Simulation summary

Task: estimate the PBEsol ΔSCF on r²SCAN+rVV10 geometries result for a Si atom (in SiH3; bonded to 3 H, and to O of the surface) of the adsorbed product of the step O-H* + SiH3(NiPr2) → O-SiH3* + HNiPr2 on α-quartz SiO2(0001) with 9.7 geminal silanols per nm² (coverage 0.70 per nm²) (remark: not checked against measurements; the product may have lower forms).
Answer: Si 2p3/2 binding energy shift relative to Si bonded to 3 H and N in gas-phase SiH$_{3}$(NiPr$_{2}$) 0.88 eV

Q: What does r²SCAN+rVV10 with PBEsol's Born charges and ε∞ give for perovskite BaZrO3 with 1 Zn for Zr and 2 La for Ba in 8 formula units (lowest arrangement found, stress-free, space group P1, pseudocubic axes a ≤ b ≤ c, single domain at 0 K and fixed strain) (remark: not checked against measurements; the cell is polar, so this may be a frozen ferroelectric's response)?
A: The effective dielectric constant along the b axis over a ±1 MV/cm field range is 47.7, the polarization change ΔP along b under a field of 1 MV/cm applied in the stiffer sense is 3.89 μC/cm2, the stored energy density U under an electric field of 1 MV/cm in the less polarizable sense along b is 1.92 J/cm³, the field-induced polarization at 1 MV/cm along b in the softer sense is 4.38 μC/cm2 and the W$_{st}$ (1 MV/cm, E ∥ b, softer sense) is 2.23 J/cm³.

Q: What does HSE06-D3(BJ)//r²SCAN+rVV10 give for the ligand transfer F* + Hacac → acac* + HF, which hands acac to a top Al atom (originally bonded to 3 N and 3 F) on AlN(0001), with three F for every four top Al atoms (1.33 nm² cell) (remark: r2SCAN+rVV10 missed its lab check on barriers; a bond has opened before the start, over an unknown barrier; the barrier may be largely the molecule's release from another site; the polar slab has an unscreened field)?
A: The activation barrier relative to the adsorbed state is 0.50 eV, the E$_{TS}$ − E$_{separated}$ reactants is -3.30 eV and the reverse activation barrier relative to the adsorbed products is 0.44 eV.

Task: estimate the PBEsol on r²SCAN+rVV10 geometries result for a shorted capacitor of polar (Pca21) Hf0.5Zr0.5O2 (001) on Ti-ended TiN(111) and under Al(111) (8 cation planes thick, ordered alloy, rock-salt TiN and fcc Al strained to fit the film, abrupt single-domain model, polarization counted from cubic fluorite, at the bottom electrode) (remark: the same calculation in r2SCAN+rVV10 missed its lab check; the top electrode is strained by up to 6.9%; an electrode reconstructed; includes any change in the interface's bonding).
Answer: n-type SBH difference between polarization states (away from minus toward the electrode) 0.56 eV

Q: What does RPBE//rev-vdW-DF2 give for the reaction Al(N(CH3)2)* → Al* + N(CH3)2* on Al-terminated D023-ZrAl3(110) (remark: this method puts whole depositions too far uphill)?
A: The ΔE$_{r}$ (each adsorbed species calculated separately) is -0.58 eV.

Q: What does a mean-field microkinetic model on r²SCAN+rVV10//rev-vdW-DF2 (worse than guessing on published processes) give for thermal ALD of Rh on Rh(100) from Rh(CH2CHCH2)(CO)2, then HCOOH (doses: 10 Pa for 2 s then 100 Pa for 10 s, with 5 s purges) (remark: this model missed its lab check; the model has no sink for the precursor's carbon, so any that stays limits growth; saturation is unsure, as dense layers rebuild the surface; self-limited growth, with solid C favoured)?
A: The net Rh deposition per ALD cycle at 400 °C is 2.8 atoms/nm².

Q: What does optB88-vdW//rev-vdW-DF2 give for NH2NH adsorbed on Ir(111) precovered with 7.8 CO per nm² (1.03 nm² cell) (remark: the same calculation in rev-vdW-DF2 missed its lab check on clean surfaces; the layer rearranges into a higher form than its reference, and a lower one may exist)?
A: The energy of formation from NH$_{3}$(g) and H$_{2}$(g) is 0.81 eV and the coverage-induced change in adsorption energy from the clean surface (positive if weaker) is 0.40 eV.

Q: What does r²SCAN on HSE06 geometries give for C on Al's site next to F on O's site in alpha-Al2O3 (R-3c) (charge +3, spin 1/2, about C1 symmetry, nucleus: C with 3 O at 1.29 to 1.30 Å, part of the defect, 2.85 Å from the atom with the most spin) (remark: in a test radical the isotropic part was over 25% off the all-electron value)?
A: The ¹³C isotropic hyperfine parameter a$_{iso}$ is 0.03 MHz and the axial component b of the carbon-13 hyperfine tensor (A∥ = a + 2b) is 0.74 MHz.